Computed values

* Ba3GaO5 (I4/mcm, tetragonal), O-site N (N_O) (14-fold site), 1 in 20: r2SCAN meta-GGA density of states within about 0.4 eV of the Fermi energy 0.942 states/eV per atom
* CoAu2Cu3Sn6 (P3m1, trigonal), neutral Sn vacancy defect (v_Sn) (site 3 of 6), 36-atom cell: r2SCAN+SOC density of states within about 0.4 eV of the Fermi energy 0.432 states/eV per atom
* Hf2PdAl3 (P6_3/mmc, hexagonal): r2SCAN meta-GGA density of states within about 0.4 eV of the Fermi energy 0.740 states/eV per atom
* Ti10Ga6C (P-31m, trigonal), Ga-site Ge (Ge_Ga), 1 in 18: DFT (PBEsol) density of states within about 0.4 eV of the Fermi energy 0.909 states/eV per atom
* Nb2V3Rh (P63/mmc), Zr substituting for Nb, 1 in 12: BEEF-vdW density of states within about 0.4 eV of the Fermi energy 1.119 states/eV per atom
* MgLa7 (Fm-3m, cubic), neutral Mg vacancy defect (v_Mg), 32-atom cell: HISS density of states within about 0.4 eV of the Fermi energy 1.082 states/eV per atom
* L21 Co2MnGa, Mn-site Pb (Pb_Mn), 1 in 8: r2SCAN meta-GGA density of states within about 0.4 eV of the Fermi energy 0.749 states/eV per atom, spin polarization near the Fermi level -4.37 %, net spin magnetic moment per cell 34.93 Bohr magnetons, highest spin magnetic moment among all atomic sites 3.209 Bohr magnetons
* WMoCuAl9 (P312, trigonal), neutral Mo-on-Al antisite defect (Mo_Al) (site 2 of 4), 36-atom cell: HSE06 hybrid DFT density of states within about 0.4 eV of the Fermi energy 0.296 states/eV per atom
* YScRhNi (F-43m, cubic), Sc-site Nb (Nb_Sc), 1 in 8: r2SCAN meta-GGA density of states within about 0.4 eV of the Fermi energy 0.641 states/eV per atom
* Ba2Ga3Sn (Pmm2, orthorhombic), Sn-site Zn (Zn_Sn), 1 in 4: r2SCAN+SOC density of states within about 0.4 eV of the Fermi energy 0.486 states/eV per atom
* La2Pd6Sn (P-3, trigonal): HSE12s (remark: doubtful: the average over energy may be far from the value at the Fermi level itself, and can even change the other way) density of states within about 0.4 eV of the Fermi energy 0.478 states/eV per atom
* Ni3Sn4 (R-3m), neutral Ni-on-Sn antisite (6-fold site), 28-atom cell: r2SCAN+SOC density of states within about 0.4 eV of the Fermi energy 0.492 states/eV per atom
* Al3N2P (I-4m2), neutral Al vacancy (next to 4 N), 54-atom cell: DFT (PBEsol) density of states within about 0.4 eV of the Fermi energy 0.150 states/eV per atom
* PdCu7 (Fm-3m, cubic), Pd-site Ag (Ag_Pd), 1 in 4: SCAN+rVV10 density of states within about 0.4 eV of the Fermi energy 0.269 states/eV per atom
* In9GaSn2 (P4/mmm, tetragonal), neutral Sn-on-In antisite defect (Sn_In) (site 2 of 4), 24-atom cell: HSE06 hybrid DFT density of states within about 0.4 eV of the Fermi energy 0.445 states/eV per atom
* Ga3Al3N4P2 (P3m1, trigonal), neutral N vacancy defect (v_N) (site 3 of 4), 36-atom cell: HSE06 hybrid DFT density of states within about 0.4 eV of the Fermi energy 0.099 states/eV per atom
* AuInSTe (Cm, monoclinic): HSE06 hybrid DFT density of states within about 0.4 eV of the Fermi energy 0.209 states/eV per atom
* HfNbMo2N4 (P3m1, trigonal), Nb-site W (W_Nb), 1 in 4: DFT (PBEsol) density of states within about 0.4 eV of the Fermi energy 0.473 states/eV per atom
* V7Co (Im-3m, cubic), vanadium-site Zr (Zr_V) (next to 8 V), 1 in 28: HSE06 hybrid DFT density of states within about 0.4 eV of the Fermi energy 0.888 states/eV per atom
* LaPt3Sn (P4mm, tetragonal): HSE06 hybrid DFT density of states within about 0.4 eV of the Fermi energy 0.339 states/eV per atom
* YRuGa3 (Pm-3m, cubic), Ga-site In (In_Ga) (10-fold site), 1 in 18: OFR2 density of states within about 0.4 eV of the Fermi energy 0.424 states/eV per atom
* ScMnNi4 (F-43m, cubic): DFT-LDA density of states within about 0.4 eV of the Fermi energy 0.848 states/eV per atom, spin polarization near the Fermi level -35.42 %, highest spin magnetic moment among all atomic sites 4.018 Bohr magnetons
* Hf3Ge2 (P4/mbm, tetragonal), Hf-site Au (Au_Hf) (6-fold site), 1 in 18: DFT (PBEsol) density of states within about 0.4 eV of the Fermi energy 0.590 states/eV per atom
* LaMo2Si2C (P4/mmm, tetragonal), Si-site Sn (Sn_Si), 1 in 8: WC density of states within about 0.4 eV of the Fermi energy 0.548 states/eV per atom
* Au8Ag3In2 (Cmmm, orthorhombic): HISS density of states within about 0.4 eV of the Fermi energy 0.265 states/eV per atom
* C15 YbRh2: HSE06 hybrid DFT density of states within about 0.4 eV of the Fermi energy 1.356 states/eV per atom, spin polarization near the Fermi level -13.70 %, highest spin magnetic moment among all atomic sites 0.100 Bohr magnetons
* Hf3TaRu2 (P4/mmm, tetragonal), neutral Ta vacancy defect (v_Ta), 24-atom cell: r2SCAN meta-GGA density of states within about 0.4 eV of the Fermi energy 0.585 states/eV per atom
* covellite CuS (P6_3/mmc, hexagonal), neutral Cu vacancy defect (v_Cu) (3-fold site), 36-atom cell: WC density of states within about 0.4 eV of the Fermi energy 0.385 states/eV per atom
* Fe5B2Si (Fmmm, orthorhombic): optB88-vdW density of states within about 0.4 eV of the Fermi energy 0.893 states/eV per atom, spin polarization near the Fermi level -40.84 %, highest spin magnetic moment among all atomic sites 1.824 Bohr magnetons
* Zr2PdNi3In2 (P-4m2, tetragonal), neutral Zr-on-In antisite defect (Zr_In), 32-atom cell: HSE06 hybrid DFT density of states within about 0.4 eV of the Fermi energy 0.487 states/eV per atom
* Hf4InGaN2 (P-6m2, hexagonal): DFT-LDA density of states within about 0.4 eV of the Fermi energy 0.335 states/eV per atom
* NdOs4P12 (Im-3, cubic), Os-site Ru (Ru_Os), 1 in 8: r2SCAN+SOC density of states within about 0.4 eV of the Fermi energy 0.400 states/eV per atom, net spin magnetic moment per cell 6.328 Bohr magnetons, highest spin magnetic moment among all atomic sites 2.806 Bohr magnetons, max. abs. orbital moment on a single atom 0.587 Bohr magnetons